{"compound": "ThSi2-type barium digermanide", "method": "hybrid DFT (HSE06)", "ΔEf [eV per atom]": -0.51}
{"compound": "beta-SnAg8Se6", "method": "PBE+D3", "remark": "it relaxed far from the starting structure", "lattice constant a [Å]": 7.945, "cell length b [Å]": 7.718, "c-axis lattice parameter [Å]": 10.905, "measured": "a = 11.07 Å (β', 298 K, on the paper's own axes)"}